TiSb12O20 (space group I23, cubic) by DFT (r2SCAN) → volumetric mass density 6.09 g/cc, E_compound − E_competing phases 83 meV per atom, cohesive energy E_c 4.29 eV per atom
silver indium fluoride (Ag2InF6) (space group P321, trigonal) by DFT (r2SCAN) → magnetic moment 0.1 Bohr magnetons per atom
MgRh6GeAs3 (space group P-6m2, hexagonal) by r²SCAN+rVV10 → volumetric mass density 9.48 g/cc, E_compound − E_competing phases 0 meV per atom, cohesive energy E_c 5.14 eV per atom, DOS at E_F 0.44 per eV per atom
iron cobalt germanide (FeCo3Ge) (space group Cmcm, orthorhombic), j: 0.6, double counting: fixed, bands: r2scan, kelvin: 600, wavelength: 5000 by r²SCAN+DMFT at 600 K with J = 0.6 eV and a fixed double counting → E_g from paramagnetic DMFT optics 0.0 eV, reflectance at a wavelength of 5000 nm from dynamical mean-field theory 84 %, α(5000 nm) from DMFT 28.4 per μm, DMFT optical spectral weight below 0.5 eV relative to band theory 67 %, solar absorptance α_s of the smooth metallic surface (DMFT) 38.5 %, DMFT-calculated visible light transmission (VLT) through a 10 nm metal layer 25 %
pyrite-type ZnSe2 by DFT (r2SCAN) → κ_L along a at 300 K (BTE, r2SCAN) 1.43 W m-1 K-1, κ_L along b at 300 K (r2SCAN, phonon BTE) 1.43 W m-1 K-1, c-axis lattice thermal conductivity at 300 K from the Boltzmann transport equation with r2SCAN 1.43 W m-1 K-1, phonon mean free path at 50% cumulative lattice thermal conductivity at 300 K (BTE, r2SCAN) 11.2 nm, directionally averaged lattice thermal conductivity κ_l at 300 K for a monoisotopic composition (Peierls–Boltzmann equation, r2SCAN) 1.43 W m-1 K-1, Γ_4ph/Γ_total of heat-carrying phonons at 300 K (r2SCAN, BTE) 12.2 %
nickel manganese fluoride (NiMnF6) (space group R-3, rhombohedral) by HSE06 with independent particles, at long wavelengths → Δn(ω→0) (IPA on HSE06 bands) 0.018, static refractive index (HSE06, independent-particle approximation) 1.70
hafnium nickel antimonide (Hf3Ni3Sb4) (space group I-43d, cubic), temperature: 300, mass of: Hf, mass: 91.2 by Boltzmann equation in r²SCAN, with Hf's mass set to 91.2 → relative coherence contribution to the lattice thermal conductivity at 300 K (BTE, r2SCAN, one element's mass changed) 8.41 %, four-phonon contribution to the total scattering rate of heat-carrying phonons at 300 K with one element's mass modified (BTE, r2SCAN) 4.8 %, mean free path above which phonons carry half of the heat at 300 K (Boltzmann transport equation, r²SCAN, altered mass for one element) 29.6 nm, lattice thermal conductivity along the a axis at 300 K from the Boltzmann transport equation in r2SCAN with the atomic mass of one element changed 3.67 W m-1 K-1, r2SCAN lattice thermal conductivity κ_lat in the b direction at 300 K from the Boltzmann transport equation with one element's mass altered 3.67 W m-1 K-1, r²SCAN Boltzmann transport lattice thermal conductivity κ_lat along c at 300 K with an artificial mass for one element 3.67 W m-1 K-1
bismuth scandium oxide (BiScO3) (space group R3c, rhombohedral) by r²SCAN+rVV10 → K_0 101 GPa
AgHg2GaTe4 (space group I-42m) by hybrid DFT (HSE06) → a-axis lattice thermal conductivity at 300 K (BTE, HSE06) 1.24 W m-1 K-1, κ_L along b at 300 K (BTE, HSE06) 1.24 W m-1 K-1, κ_L along c at 300 K (HSE06, phonon BTE) 1.05 W m-1 K-1, thermal-conductivity-weighted median phonon mean free path at 300 K from HSE06 BTE calculations 104.0 nm, mean lattice contribution to the thermal conductivity at 300 K with all elements monoisotopic (Boltzmann equation, HSE06) 1.18 W m-1 K-1, 4ph share of the total scattering rate of heat-carrying phonons at 300 K (HSE06 phonon BTE) 29.2 %
(101) intermetallic PrPd2Sn4 surface (space group Cmcm, orthorhombic) by r²SCAN+rVV10 → surface energy per unit area 1.2 J/m²
intermetallic CaSc4Au5 (space group P4/mmm, tetragonal) by DFT (r2SCAN) → magnetic moment 0.0 Bohr magnetons per atom
Si3As2O9 (space group P6_3/m, hexagonal) by HSE06+D3 → mean atomic volume 13 Å³/atom